DFT results

sphalerite-type cadmium telluride, Br incorporated on the Te sublattice (BrTe) by DD-RSH-CAM => distance from the Br atom to its nearest neighbour, Cd (charge +1) 2.90 Å, displacement of the Br atom from the lattice site (charge +1) 0.02 Å